DFT results

## 0.5 µm of AlGaAs2, doped to 1e15 cm⁻³
PBE phonon scattering with HSE06-matched bands in an energy-diffusion equation results
electrons' drift velocity at breakdown: 0.541 10⁷ cm/s

## 0.5-micron In4AsP3 layer with 5E16/cm³ doping
PBE phonon scattering with HSE06-matched bands in an energy-diffusion equation results
electrons' drift velocity at breakdown: 0.499 10⁷ cm/s

## 1.5 µm Ga4AsP3 film with a doping density of 1 × 10^15 cm^-3
PBE phonon scattering with HSE06-matched bands in an energy-diffusion equation results
electrons' drift velocity at breakdown: 0.662 10⁷ cm/s